DFT results

1. intermetallic Pd3In (space group Pm-3m), Be_In defect, 1 in every 8 substituted: r2SCAN lattice constant a 3.975 Å, mean distance from the doped site to its 12 nearest neighbours 2.742 Å, change in volume per atom -1.748 %
2. intermetallic CaMg8Rh4 (space group I4/mmm), Pd_Rh defect, 6.25% Pd-doped: r2SCAN lattice constant a 9.131 Å, lattice constant c 5.766 Å, mean distance from the doped site to its 10 nearest neighbours 2.798 Å, change in volume per atom 0.240 %